formula; symmetry; case; functional; remark; longitudinal acoustic velocity (polycrystalline average) [km/s]; aggregate shear-wave velocity VS [km/s]; elastic Debye temperature θD [K]; measured
Cd3ZnS4; P-43m; -; SevenNet-0 (machine-learned potential); -; 4.217; 1.982; 228.3; -
open-framework Si (Si24); -; -; LDA; -; 8.235; 4.730; 566.5; Si (Fd-3m): longitudinal speed of sound 8.43 km/s (approximate, anisotropic), transverse speed of sound 5.84 km/s (approximate, anisotropic), Debye temperature 630 K
Na2CdSi; F-43m; -; PET-MAD-S 1.6 (machine-learned potential); -; 4.056; 2.164; 263.2; -
SnS; Fm-3m; keeping the SnSe lattice; r2SCAN; -; 3.899; 2.358; 258.0; "unstrained SnS (Pnma): longitudinal speed of sound 3715 m/s (ultrasonic pulse echo), transverse speed of sound 1701 m/s (ultrasonic pulse echo); unstrained SnS (phase not stated): Debye temperature 270 K (80 K)"
Cu3Ni; Pm-3m; -; EAM (force field); -; 4.900; 2.618; 384.5; -
Pb2ZrTiO6; Fm-3m; -; PBE; doubtful: the cell is unstable against strain in DFT; 5.128; 2.060; 291.6; -
HfCd2; Fd-3m; keeping the HfZn2 lattice; CHGNet 0.3.0 (machine-learned potential); -; 5.289; 2.629; 344.4; -
Sc3GaGe; Pm-3m; -; PBE; -; 5.403; 3.165; 356.3; -